DFT results

When a-InGaZnO4:H_i (168-atom sample no. 6) is calculated with HISS (remark: a learned potential made the glass; the activation energy is too high, to judge by measurements), the migration energy for long-range transport measured from the global-minimum site, charge state +1 is 1.38 eV.